tetragonal CaCu4Zn2 (I4/mmm, tetragonal) by PET-OMat-S (machine-learned potential) → lowest optical phonon at the zone centre (negative if imaginary) 97.09 cm⁻¹
rhombohedral Sc4Pt2Ag (R-3m, rhombohedral), (0001)-oriented surface, t_film = 22.2 Å by r2SCAN → work function 2.71 eV